Simulation summary

Compound	Space group	System	Theory	Average outward movement of the atoms coordinating the defect site [angstrom]	Largest displacement of a host atom [angstrom]
SiGe2	P3m1	neutral vacancy on the Ge sublattice (site 8 of 8), 36-atom supercell	r2SCAN meta-GGA	-0.353	0.395
RbBe2BO3F2	R32	neutral vacancy on the B sublattice, 36-atom supercell	r2SCAN meta-GGA	0.089	0.089